Simulation summary

CrIr (space group P4/mmm, tetragonal), (110) facet, 5.6 Å thick layer / r2SCAN meta-GGA (remark: doubtful: the run may have ended in a false, metastable or unconverged electronic or spin state) / spin polarisation near the Fermi level: 30.89 % / largest spin moment on one atom: 3.247 μB
VSnS4 (space group Imma, orthorhombic), (110) facet, 4.9 Å thick layer / r2SCAN meta-GGA (remark: doubtful) / spin polarisation near the Fermi level: 29.47 %